Calculated properties

compound & symmetry & method & field gradient Vzz (Ca) [×10²¹ V/m²] & field gradient's asymmetry (Ca) & quadrupole coupling size (Ca) [MHz] & highest NQR line (Ca) [MHz] & field gradient Vzz (Co) [×10²¹ V/m²] & field gradient's asymmetry (Co) \\
\hline
CaCo4Si6 & I-42m, No. 121 & r2SCAN meta-GGA & 4.46 & 0.00 & 4.40 & 0.942 & -4.05 & 0.70 \\